Computed values

With r2SCAN, we obtain for cubic B$_6$Co$_{21}$Mn$_2$ (Fm-3m) a modulus of rigidity of 89 GPa and a Young's modulus (Y) of 232 GPa.